DFT results

HSE06 run on CoAlF6 (R-3) finished: maximum local spin moment = 3.348 μB
r²SCAN run on Sc3Pd2 (P4/mmm), (110) slab, thickness t = 6.9 Å finished: surface formation energy = 1.2 J m⁻²
PBEsol run on FeCo4Ge (C2/m) finished: volume per atom = 11 A^3/atom
MACE-MPA-0 (machine-learned potential) run on HfNiGe2 (P4/nmm) finished: softest optical mode frequency at q = 0 (negative if unstable) = 79.45 cm⁻¹
HISS run on IrCoGa2 (P4/mmm), (110) slab, thickness t = 8.3 Å finished: calculated VBM–CBM gap = 0.0 eV
CAM-B3LYP run on KNaSmTaO5 (P4/nmm) (remark: doubtful) finished: calculated widest gap in the density of states around EF = 7.569 eV, calculated HOMO-LUMO gap = 7.569 eV
PET-OMat-S (machine-learned potential) run on Y2CoIn (Cmcm) finished: volume per atom = 24 A^3/atom
r²SCAN run on Ta5Mo2, (0001) film, about 13 Å thick ({111} on the underlying cubic axes), with Nb for the outermost Ta finished: calculated VBM–CBM gap = 0.0 eV
HSE12s run on Sr2PdZnAl6 (R-3), In replacing Al (In_Al), on 1 of 24 sublattice sites finished: density of states within about 0.4 eV of the Fermi energy = 0.243 states/eV per atom
r²SCAN run on VSn (I4/mmm), (001) slab, thickness t = 22.3 Å finished: surface formation energy = 0.6 J m⁻²
TM run on ordered CaBiO2I0.25Br0.75 (Cm) (remark: doubtful: it includes the strain energy of another functional's geometry) finished: ΔEf = -2.1 eV atom⁻¹
optB88-vdW run on Y6In2C (Fm-3m), (111) slab, thickness t = 22.4 Å finished: density of states within about 0.2 eV of the Fermi energy = 0.747 states/eV per atom